First-principles data

[r2SCAN with independent particles and HSE06's gap] cubic SnRhTiLi (space group No. 216): theoretical maximum solar cell efficiency for a film 30 nm thick = 14.1 %
[r2SCAN with independent particles and HSE06's gap] half-Heusler titanium nickel tin: theoretical maximum solar cell efficiency for a film 30 nm thick = 6.9 %